Calculations on the reaction O-H* + O-SiH2I* → (O)2SiH2* + HI (later ligand exchange; following O-H* + SiH2I2 → O-SiH2I* + HI; the grafted Si is bonded to one O of the surface) on OH-terminated amorphous SiO2 (4.1 OH/nm²) (1.45 nm² simulation cell) with r²SCAN+rVV10 (remark: one patch of a glass that a learned potential made) yield a d_Si-O (new bond, final state) of 1.65 Å and a d_H-O (new bond, final state) of 0.97 Å.